tetragonal lanthanum nickel palladium arsenide La₂Ni₃PdAs₄ [P4̄m2]; r2SCAN; convex hull distance ΔE_hull: 19 meV per atom
monoclinic Ba₄Zn₃Ga₂ intermetallic [C2/m]; r2SCAN; convex hull distance ΔE_hull: 76 meV per atom; atomization energy per atom: 2.29 eV/atom; DOS at EF: 0.59 per eV per atom; Sommerfeld parameter γ from the bare DOS at EF: 12.60 mJ/(mol K²); ρ: 5.21 g cm⁻³
tetragonal chromium rhodium germanide Cr₃Rh₄Ge [I4/mmm]; r2SCAN; convex hull distance ΔE_hull: 7 meV per atom
monoclinic sodium neptunium nitride Na₂NpN₃ [C2/m]; r2SCAN; convex hull distance ΔE_hull: 50 meV per atom
K5UO6 [C2/m]; r2SCAN; convex hull distance ΔE_hull: 40 meV per atom; atomization energy per atom: 4.45 eV/atom; ρ: 4.03 g cm⁻³; formation energy per atom including spin-orbit coupling: -2.259 eV/atom
triclinic Na₆O₈Os [P1̄]; r2SCAN; convex hull distance ΔE_hull: 12 meV per atom; atomization energy per atom: 3.94 eV/atom; ρ: 4.10 g cm⁻³; formation energy per atom including spin-orbit coupling: -1.455 eV/atom
Cr3Ni13 [Amm2]; r2SCAN; convex hull distance ΔE_hull: 45 meV per atom; atomization energy per atom: 4.39 eV/atom; DOS at EF: 1.10 per eV per atom; Sommerfeld parameter γ from the bare DOS at EF: 41.6 mJ/(mol K²); ρ: 8.70 g cm⁻³
monoclinic Cl₂F₈Rb [C2/m]; r2SCAN; convex hull distance ΔE_hull: 46 meV per atom; atomization energy per atom: 2.04 eV/atom; ρ: 2.94 g cm⁻³
triclinic silver rhodium vanadium selenide Ag₂RhV₂Se₆ [P1̄]; r2SCAN; convex hull distance ΔE_hull: 41 meV per atom; atomization energy per atom: 3.84 eV/atom; ρ: 5.92 g cm⁻³
monoclinic sodium uranium tin selenide Na₃USn₂Se₆ [C2/m]; r2SCAN+rVV10; convex hull distance ΔE_hull: 10 meV per atom
rhombohedral indium tantalum chloride InTa₆Cl₁₈ [R3̄]; r2SCAN; convex hull distance ΔE_hull: 2 meV per atom; atomization energy per atom: 4.46 eV/atom; ρ: 4.88 g cm⁻³; formation energy per atom including spin-orbit coupling: -1.516 eV/atom
V8Al7 [P42/mnm]; r2SCAN; convex hull distance ΔE_hull: 113 meV per atom
monoclinic sodium lead neptunium selenide Na₃Pb₂NpSe₆ [C2/m]; r2SCAN+rVV10; convex hull distance ΔE_hull: 15 meV per atom
tetragonal Nb₅Mn₃ intermetallic [P4/mmm]; r2SCAN; convex hull distance ΔE_hull: 87 meV per atom
triclinic As₂P [P1]; r2SCAN; convex hull distance ΔE_hull: 65 meV per atom
orthorhombic VAl intermetallic [Cmmm]; r2SCAN; convex hull distance ΔE_hull: 40 meV per atom
Cr5Ga [Cmmm]; r2SCAN; convex hull distance ΔE_hull: 18 meV per atom
Mn2NiPd9 [P4/mmm]; r2SCAN; convex hull distance ΔE_hull: 22 meV per atom; DOS at EF: 0.84 per eV per atom; Sommerfeld parameter γ from the bare DOS at EF: 23.6 mJ/(mol K²)
orthorhombic Sm₃Os intermetallic [Pnma]; r2SCAN (remark: 4f levels left out); convex hull distance ΔE_hull: 0.0 meV per atom; formation energy per atom including spin-orbit coupling: -0.194 eV/atom
orthorhombic Ag₂AsBaS₄ [I222]; r2SCAN+rVV10; convex hull distance ΔE_hull: 95 meV per atom; atomization energy per atom: 3.68 eV/atom
tetragonal Nb₄WMn₅ intermetallic [P4/mmm]; r2SCAN; convex hull distance ΔE_hull: 128 meV per atom
monoclinic cesium gold iodide Cs₈Au₃I₄ [C2/m]; r2SCAN+rVV10; convex hull distance ΔE_hull: 91 meV per atom; atomization energy per atom: 2.57 eV/atom; ρ: 4.31 g cm⁻³; formation energy per atom including spin-orbit coupling: -0.971 eV/atom
rhombohedral Y₂MgCo₉ intermetallic [R3m]; r2SCAN; convex hull distance ΔE_hull: 15 meV per atom; DOS at EF: 0.66 per eV per atom; Sommerfeld parameter γ from the bare DOS at EF: 18.7 mJ/(mol K²)
Co(CO3)(O2) [P1]; r2SCAN+U+rVV10; convex hull distance ΔE_hull: 124 meV per atom; ρ: 3.06 g cm⁻³
hexagonal C₂GaNb₄Si [P6̄m2]; r2SCAN; convex hull distance ΔE_hull: 54 meV per atom
V12Zn3Ge [Pmmm]; r2SCAN; convex hull distance ΔE_hull: 36 meV per atom
monoclinic samarium palladium silicide Sm₄Pd₄Si₃ [C2/c]; r2SCAN; convex hull distance ΔE_hull: 49 meV per atom
tetragonal TiNi₂Pt₉ intermetallic [P4/mmm]; r2SCAN; convex hull distance ΔE_hull: 22 meV per atom; DOS at EF: 0.97 per eV per atom; Sommerfeld parameter γ from the bare DOS at EF: 27.5 mJ/(mol K²)
tetragonal HfTiMnIn intermetallic [P4mm]; r2SCAN; convex hull distance ΔE_hull: 62 meV per atom
orthorhombic Ba₂Rh₃ intermetallic [Fdd2]; r2SCAN; convex hull distance ΔE_hull: 42 meV per atom
Pu2Cl3F2 [C2/m]; r2SCAN+U; convex hull distance ΔE_hull: 42 meV per atom
cubic Ca₆Ge₂N [Fm3̄m]; r2SCAN; convex hull distance ΔE_hull: 29 meV per atom; atomization energy per atom: 3.54 eV/atom